- Ga1 O6 Ti3 in #51: r2SCAN+U net magnetic moment μ 0.00 μ_B/atom
- Co3In7 in Im-3m: r2SCAN theoretical density 8.16 g/cc, E_hull (compound itself excluded from the hull) 49 meV atom⁻¹, cohesive energy (E_coh) 3.06 eV/atom, DOS at EF 0.40 per eV per atom
- Fe6 Li1 P4 in #187, double counting: fixed, kelvin: 600: PBEsol+DMFT at 600 K with a fixed double counting, paramagnetic paramagnetic DMFT band gap 0.0 eV, DFT+DMFT mass enhancement factor 2.10, Sommerfeld coefficient γ per formula unit from DMFT 64.5 mJ/(mol K²), DMFT long-time local moment along one axis in the paramagnetic state, maximum over sites 1.00 μ_B, largest DMFT instantaneous on-site magnetic moment (z component) 1.95 μ_B
- O7 Y2 Zr2 in #2: AFQMC on cohesion (against r2SCAN) AFQMC correction to the cohesive energy 0.07 eV/atom
- K1 S4 Ta1 in #1: HSEsol cell volume per atom 28.1 Å³/atom
- TiV2O4 in P-3m1: r2SCAN+U theoretical density 4.35 g/cc, E_hull (compound itself excluded from the hull) 111 meV atom⁻¹
- Fe2VS4 in P-3m1: r2SCAN enthalpy of formation -0.76 eV/atom
- O5 Rh2 Zr1 in #15: r2SCAN cell volume per atom 11.5 Å³/atom
- Cs1 F6 Na1 Pb1 in #149: r2SCAN+rVV10 net magnetic moment μ 0.00 μ_B/atom
- Ga3 Mn1 O6 in #1: r2SCAN+U cell volume per atom 10.7 Å³/atom
- ordered Mg0.5Zn0.5MoN2 in #160: HSE06 computed energy gap 0.42 eV
- Zn3CoTaN4 in Pm: r2SCAN (remark: the magnetic order is undecided) largest atomic magnetic moment 1.85 μ_B, μ_0M_s 0.20 T, abs((N_↑ − N_↓)/(N_↑ + N_↓)) at EF 100 %, energy change from FM to the most stable non-FM ordering 0.0 meV per magnetic atom